Computed values

AgTaS3 (#63); HSE; net spin moment: 0.00 μB/atom
KAu(SH)2 (C2); r2SCAN+rVV10; cell volume per atom: 21.8 Å3/atom
Sr2NiN2 (I4/mmm); r²SCAN; cell volume per atom: 18.1 Å3/atom
NaMnO4(001) surface (#88); r²SCAN; ionisation energy IE at the slab's level of DFT: 8.13 eV; electron affinity calculated with the slab's functional: 6.39 eV
Rb2SnBr6 (P-3m1); r2SCAN+rVV10; volumetric mass density: 4.28 g/cm3; energy above the convex hull of competing phases: 35 meV atom⁻¹; cohesive energy: 2.92 eV atom⁻¹
CaCd2Sb2 (#164); phonons at Γ and the response to a field (r2SCAN+rVV10); low-frequency dielectric constant used as input to AMSET: 21.8; effective PO phonon energy ħω_PO: 22 meV
Ba2AgAuPb6 (Amm2); r²SCAN; cell volume per atom: 31.9 Å3/atom
KIrSeS (#156); r²SCAN; heat of formation: -0.81 eV atom⁻¹
CaPd3H (#221); r2SCAN, harmonic; min. optical phonon freq. at Γ (DFT-r2SCAN, neg. if imag.): -254 cm^-1; r2SCAN maximum zone-center phonon frequency without the nonanalytic correction: 221 cm^-1; min. cell-doubling phonon freq. (r2SCAN, imaginary as negative): -254 cm^-1; maximum phonon energy ħω_max (r²SCAN): 240 cm^-1
ordered Sr0.5Ca0.5Cu (#186); r²SCAN; net spin moment: 0.00 μB/atom
Li2HgSn (#225); anisotropic Eliashberg theory in PBEsol; superconducting critical temperature Tc (anisotropic Migdal–Eliashberg): 3.4 K
LiGaH4 (#141); r2SCAN+rVV10; heat of formation: -0.14 eV atom⁻¹
RbOs2P2 (#139); r2SCAN+rVV10; heat of formation: -0.42 eV atom⁻¹
CsBiF4 (#14); rev-vdW-DF2; heat of formation: -2.68 eV atom⁻¹
SbF3 (P21/m); r2SCAN+D3; heat of formation: -2.48 eV atom⁻¹ [lab value: SbF3 (Ama2): formation enthalpy -907 kJ/mol]
ScInBr6 (#146); r2SCAN+rVV10; highest zone-centre vibrational wavenumber excluding the longitudinal-optical (LO) shift: 264 cm^-1; Raman shift of the strongest line from 120 to 400 cm⁻¹: 165 cm^-1; Raman scattering efficiency of the strongest peak in the 120–400 cm⁻¹ range: 638.6 10⁻⁹ per cm and steradian; total Raman scattering efficiency in the 120–400 cm⁻¹ range (excluding LO modes): 853.3 10⁻⁹ per cm and steradian; Raman area ratio A_peak/A_total (strongest peak within 120–400 cm⁻¹ over full spectrum): 54 %
K3PdH3 (#123); r2SCAN+rVV10; heat of formation: -0.30 eV atom⁻¹
HgGeSe3 (#21); r2SCAN+rVV10; electron band mass: 0.15 m0
CsTaF6 (#148); r²SCAN; ε∞: 2.14; frequency of the lowest Γ-point optical mode: 64 cm^-1; max. Gamma-point phonon frequency (incl. LO/TO splitting): 682 cm^-1
YPd2In (#225), wavelength: 633, thickness: 10; PBEsol, from the optical spectrum; ωp,intra: 5.78 eV
Cs2Sn2O3 (Pmmn); DFT-LDA; heat of formation: -1.65 eV atom⁻¹
KAsSe2 (#15); DD-r2SCANH with spin-orbit coupling; theoretical band gap: 2.40 eV
TlSbS2 (#6), gap: HSE06, wavelength: 589, thickness: 500; r2SCAN with independent particles and HSE06's gap, where absorption reaches 1 per μm (remark: by direct transitions alone, 0.18 eV above the indirect gap); photon energy at α = 1 × 10⁴ cm⁻¹: 1.13 eV
CaPbClF3 (#129); r²SCAN; high-frequency dielectric constant ε∞ (r2SCAN): 3.38